Compound & Space group & System & Method & Remark & Result \\
\hline
RbNa$_2$CrF$_8$ & P$\bar{1}$ & - & r2SCAN+U & - & calculated direct band gap 1.22 eV \\
TlMnGeCl$_6$ & P312 & - & r2SCAN+U+rVV10 & - & per-atom electron population of the occupied Tl(6s) states 2.0; Tl 6s-band center vs. VBM (occupied states) -3.94 eV; per-atom electron population of the occupied Tl(6p) states 0.7; per-atom electron population of the occupied Mn(3d) states 5.2; Mn 3d-band center vs. VBM (occupied states) -3.63 eV; per-atom electron population of the occupied Ge(4s) states 1.6 \\
InAl4Sb5 & Imm2 & interstitial H & DD-RSH-CAM & - & (+1/-1) charge transition level above the VBM 0.53 eV; (+1/-1) charge transition level below the CBM 1.09 eV \\
V$_5$Mn$_4$Ga & P4/mmm & - & r2SCAN + SOC & - & MAE per unit volume -0.22 MJ/m³; E$_{MAE}$ -0.021 meV per magnetic atom \\
Li & Im-3m & - & rev-vdW-DF2 & - & second-order elastic constant C$_{33}$ 14.7 GPa \\
barium indium niobate & Fm$\bar{3}$m & La at the Ba position, optimal growth conditions for forming the defect & r2SCAN with HSE06 band edges & further charges may be stable & charge-state +1 formation energy (E$_F$ at the VB maximum) -2.63 eV; charge-state 0 formation energy (E$_F$ at the VB maximum) 1.76 eV \\
Mg$_8$AgAu$_2$ & Immm & - & r²SCAN & - & V$_{zz}$(Au) -4.12 ×10²¹ V/m²; EFG asymmetry parameter η at the Au site 0.56; magnitude of C$_Q$(Au) 54.5 MHz; highest Au NQR frequency 28.6 MHz \\
CuAs$_3$O$_8$ & C2/m & - & HSE06 + SOC & - & intrinsic Seebeck coefficient along the direction of highest electrical conductivity at 600 K -751 uV/K; intrinsic Seebeck coefficient along the direction of highest electrical conductivity at 900 K -528 uV/K; intrinsic Seebeck coefficient along the second most conductive axis at 600 K -739 uV/K; intrinsic Seebeck coefficient along the second most conductive axis at 900 K -508 uV/K; Seebeck coeff. (intrinsic, 3rd most conductive direction, 600 K) -475 uV/K; Seebeck coeff. (intrinsic, 3rd most conductive direction, 900 K) -378 uV/K \\